Simulation summary

Ti2MoVSi4 (space group Pmm2) by PBE -> calculated density 5.076 g/cm^3, mean NN distance 2.579 Å, cell length a 2.934 Å, b lattice parameter 8.026 Å, cell length c 4.931 Å, mean bond length between the Mo site and its 12 nearest neighbours 2.730 Å
W3Ni2Al4 (space group C222) by PBEsol -> calculated density 10.21 g/cm^3, mean NN distance 2.530 Å, cell length a 4.715 Å, b lattice parameter 8.047 Å, cell length c 6.663 Å, mean bond length between the Ni site and its 10 nearest neighbours 2.640 Å
CaMgMo2Se8 (space group I-4) by PBEsol -> calculated density 4.863 g/cm^3, mean NN distance 2.417 Å, cell length a 6.181 Å, cell length c 15.87 Å, mean bond length between the Mo site and its 4 nearest neighbours 2.325 Å
AlTaO4 (space group Cmc21), at 10 GPa by r2SCAN -> calculated density 6.742 g/cm^3, mean NN distance 1.817 Å, mean bond length between the Al site and its 7 nearest neighbours 2.166 Å; vs experimental value: AlTaO4 (alumotantite, Pbcn) at ambient pressure: density 7.47 g/cm³
CdMg2N2 (space group P-3m1) by PBE -> calculated density 4.831 g/cm^3, mean NN distance 2.199 Å, cell length a 3.548 Å, cell length c 5.960 Å, mean bond length between the Cd site and its 6 nearest neighbours 2.608 Å
BaFe2SnO6 (space group R3) by PBEsol -> calculated density 6.348 g/cm^3, mean NN distance 2.016 Å, cell length a 5.424 Å, cell length c 14.28 Å, mean bond length between the Sn site and its 6 nearest neighbours 2.112 Å
YSc2Al2N5 (space group R3m), R3m order with 10% unlike pairs by PBEsol -> calculated density 4.724 g/cm^3, mean NN distance 2.183 Å, cell length a 3.112 Å, cell length c 76.14 Å
Mg2Bi (space group P6/mmm) by PBE -> calculated density 5.421 g/cm^3, mean NN distance 3.107 Å, cell length a 5.105 Å, cell length c 3.497 Å, mean bond length between the Mg site and its 11 nearest neighbours 3.309 Å
W4Re (space group R-3m) by PBEsol -> calculated density 19.75 g/cm^3, mean NN distance 2.713 Å, cell length a 4.443 Å, cell length c 13.60 Å, mean bond length between the Re site and its 8 nearest neighbours 2.725 Å
ordered Ta0.75Nb0.25N (space group C2/c) by r2SCAN -> calculated density 13.48 g/cm^3, mean NN distance 2.204 Å, cell length a 5.916 Å, b lattice parameter 10.24 Å, cell length c 6.355 Å, ∠(a, c) of the conventional cell 117.7 °
PbZnSeTe (space group R3m) by PBE -> calculated density 6.713 g/cm^3, mean NN distance 2.781 Å, cell length a 4.290 Å, cell length c 22.30 Å, mean bond length between the Zn site and its 6 nearest neighbours 3.000 Å
ZrSi7C8 (space group R3m) by PBE -> calculated density 3.563 g/cm^3, mean NN distance 1.916 Å, cell length a 3.142 Å, cell length c 62.77 Å, mean bond length between the Zr site and its 4 nearest neighbours 2.132 Å